Within MACE-MPA-0 (machine-learned potential), O_{N} (site 5 of 5) in HfZr₃NbN₅ (#8) (1/15 substitution) is found to have a ΔE_sub of -1.5 eV.
Within PET-OMat-S (machine-learned potential), HgSn₃SbAs (#11) is found to have a heat of formation of 0.0 eV/atom.
Within PBEsol0, Ba₃Ti₂PbO₉ (#164) is found to have a theoretical max. energy gap near E_F of 4.211 eV and a theoretical electronic gap between occupied and empty levels of 4.211 eV.
Within r2SCAN+SOC, a (100) slab of Ta₆WMo (#139) (11.4-Å-thick slab) (remark: doubtful) is found to have a density of states within about 0.2 eV of the Fermi energy of 0.929 states/eV per atom.
Within DFT (LDA), a (111) slab of L12 Ni₃Ge (6.1-Å-thick slab) is found to have a theoretical band gap of 0.0 eV.
A sheet of CaPb2Br6 (C2/m) (2 layers) was studied in DFT (LDA), where its cleavage energy E_cl equals 0.2 J m⁻².
Within DFT (r2SCAN), a (101̄0) slab of Sr₃PdSn₃Bi₂ (approximately 14 Å thick, indexed in the ordered unit cell, with Eu on the outermost Sr sites) is found to have a magnetization M of 0.8 Bohr magnetons per atom.
The (110) surface of LaNi2GeSb (P4/nmm) (4.3 Å film) was studied in PET-OMat-S (machine-learned potential), where its surface energy σ equals 0.9 J m⁻².
Within WC, HgMg₂SeSTe (#8) (remark: doubtful: it includes the strain energy of another functional's geometry) is found to have a heat of formation of -0.9 eV/atom.
A (001) slab of orthorhombic MnCoGe (14.0-Å-thick slab) was studied in DFT (r2SCAN), where its theoretical band gap equals 0.0 eV.
Within DFT (r2SCAN), BaIn₂Te₄ (#125) is found to have a heat of formation of -1.0 eV/atom.
A (010) slab of gallium tantalate (#33) (9.3-Å-thick slab) was studied in DFT (r2SCAN), where its EA equals 4.5 eV.
Within DFT (r2SCAN), Sc₆As₂S (#12) is found to have a density of states within about 0.2 eV of the Fermi energy of 0.897 states/eV per atom.
Within DFT-PBEsol, Au substituting for Ir (next to 9 Ir and 3 Ni) in Ir3Co5Ni2 (P3m1) (11.1% Au) is found to have a density of states within about 0.4 eV of the Fermi energy of 1.206 states/eV per atom, a spin polarization near the Fermi level of -28.36 %, a total spin magnetic moment of the cell of 30.04 Bohr magnetons and a largest local magnetic moment (spin contribution) of 1.747 Bohr magnetons.
The (110) surface of IrPdCuGa (F-43m) (4.2 Å film) was studied in DFT (r2SCAN), where its density of states within about 0.2 eV of the Fermi energy equals 0.756 states/eV per atom.
Within PET-MAD-S 1.6 (machine-learned potential), LiTaIrAl (#216) is found to have a longitudinal sound velocity v_l (polycrystalline) of 5.134 km/s, a polycrystalline shear wave velocity of 2.816 km/s and an elastic-constant Debye temperature T_D of 384.1 K.